r²SCAN gives TaNiSi3 [Cmmm] a heat of formation of -0.16 eV atom⁻¹.
RPA@r2SCAN gives Ni4W [I4/m, #87] a heat of formation of -0.03 eV atom⁻¹.
GGA-PBEsol predicts that C3SiTi4 [P6_3/mmc, #194] has a heat of formation of -0.92 eV atom⁻¹.
r²SCAN gives Tl2CaPbBr6 [Fm-3m] a heat of formation of -1.43 eV atom⁻¹.
GGA-PBEsol gives NaO4Rb2Sb [I-4, #82] a heat of formation of -1.61 eV atom⁻¹.
r2SCAN+D3(BJ) gives As3SbSe2Te4 [Pm, #6] a heat of formation of -0.08 eV atom⁻¹.
r²SCAN gives Cd7HgSeTe7 [R3m, #160] a heat of formation of -0.53 eV atom⁻¹.
LDA gives Pb4Bi4Se5Te5 [Pm] (remark: doubtful: it includes the strain energy of another functional's geometry) a heat of formation of -0.32 eV atom⁻¹.